First-principles data

LiFe$_6$Ge$_4$(0001) surface (space group #166), 6.4 Å thick film | DFT-PBEsol | surface energy 1.76 J/m²
HfO2 (space group P42/nmc), (100) surface, 8.9 Å film | DFT-PBE (remark: doubtful: it includes the strain energy of another functional's geometry) | surface energy 1.34 J/m²
rocksalt ScN(001) surface, 9.0 Å thick film | DFT-PBE | surface energy 1.18 J/m²
Ni2GeSi (space group Pmn21), (100) surface, 5.1 Å film | RPBE (remark: doubtful: it includes the strain energy of another functional's geometry) | surface energy 1.36 J/m²
fcc Cu(110) surface, 7.6 Å thick film | DFT-PBEsol | surface energy 1.90 J/m² [experiment: Cu (fcc, Fm-3m): mean surface energy 1.7 J/m²]
RuIr(11-20) surface (space group #187), 6.8 Å thick film | rVV10 (remark: doubtful: it includes the strain energy of another functional's geometry) | surface energy 3.39 J/m²
ordered Hf$_{0.25}$Ti$_{0.75}$N(010) surface (space group #12), 4.6 Å thick film | DFT-PBEsol | surface energy 3.12 J/m²
Pd$_4$Ni$_2$Si$_3$(010) surface (space group #38), 5.3 Å thick film | DFT-PBEsol | surface energy 2.15 J/m²
SrLaCuO$_4$(100) surface (space group #107), 7.6 Å thick film | DFT-r2SCAN (remark: doubtful: it includes the strain energy of another functional's geometry) | surface energy 1.09 J/m²
permingeatite (Cu$_3$SbSe$_4$), (100) face, 11.3 Å thick film | WC (remark: doubtful: it includes the strain energy of another functional's geometry) | surface energy 0.83 J/m²
AuCu3Sn4 (space group P-3m1), (10-10) surface, 11.0 Å film | DFT-PBE | surface energy 0.68 J/m²
WTiC2 (space group R-3m), (11-20) surface, 4.6 Å film | DFT-PBE (remark: doubtful: it includes the strain energy of another functional's geometry) | surface energy 3.15 J/m²
LuNi$_2$B$_2$C(100) surface (space group #139), 6.9 Å thick film | DFT-r2SCAN | surface energy 2.49 J/m²
CsZr2As2 (space group I4/mmm), (100) surface, 9.1 Å film | DFT-PBEsol | surface energy 0.97 J/m²
Ti$_2$ZrCN$_2$(11-20) surface (space group #156), 9.3 Å thick film | DFT (LDA) (remark: doubtful: it includes the strain energy of another functional's geometry) | surface energy 3.39 J/m²
K2NaCl3 (space group P-3m1), (11-20) surface, 8.6 Å film | PBE+D3(BJ) (remark: doubtful: it includes the strain energy of another functional's geometry) | surface energy 0.36 J/m²
MgGePAs(11-20) surface (space group #160), 6.0 Å thick film | PET-OMat-S (machine-learned potential) | surface energy 0.40 J/m²
GeTiO$_4$(100) surface (space group #65), 13.0 Å thick film | PBEsol+U (remark: doubtful: it includes the strain energy of another functional's geometry) | surface energy 0.74 J/m²
nantokite (CuCl), (110) face, 9.6 Å thick film | PET-MAD-S 1.6 (machine-learned potential) (remark: doubtful: the cells may differ in a second way, such as a distortion that only some of them made, so their differences needn't come from the stated change) | surface energy 0.06 J/m²
monoclinic LaTaO$_4$(001) surface (space group #14), 11.5 Å thick film | SevenNet-0 (machine-learned potential) | surface energy 0.80 J/m²
Mg2ZnO3 (space group Immm), (010) surface, 8.6 Å film | SevenNet-l3i5 (machine-learned potential) | surface energy 0.75 J/m²
Ge3C (space group P3m1), (11-20) surface, 3.6 Å film | DFT (LDA) | surface energy 0.57 J/m²
OsSbSe (space group P21/c), (001) surface, 5.9 Å film | DFT-PBE (remark: doubtful: it includes the strain energy of another functional's geometry) | surface energy 1.05 J/m²
ε-TaN(10-10) surface (space group #189), 16.6 Å thick film | PET-MAD-S 1.6 (machine-learned potential) | surface energy 2.86 J/m²